Simulation summary

* titanium dioxide (space group Pnma), point defect F_O (3-fold site), 6.25% F: GGA-PBEsol unit-cell edge length a 5.970 Å, b-axis lattice constant 3.806 Å, c-axis length 8.855 Å, mean dopant–neighbour distance over the 3 closest atoms 2.069 Å, change in average atomic volume 2.003 %
* rock-salt InN (space group Fm-3m), Si substituting for N, 6.25% Si: r2SCAN meta-GGA unit-cell edge length a 4.737 Å, mean dopant–neighbour distance over the 6 closest atoms 2.523 Å, change in average atomic volume 4.854 %
* BaPbZr₂O₆ (space group P4/mmm): GGA-PBEsol unit-cell edge length a 4.164 Å, c-axis length 8.323 Å, calculated density 7.168 g/cc, average distance from each atom to its closest neighbor 2.249 Å, mean Zr–neighbor distance (6 nearest neighbors) 2.082 Å
* In₂AlN₂P (space group P3m1), point defect Se_P (next to 3 Al and 1 In), 1 in 6: GGA-PBEsol unit-cell edge length a 3.611 Å, c-axis length 17.96 Å, mean dopant–neighbour distance over the 4 closest atoms 2.508 Å, change in average atomic volume 1.192 %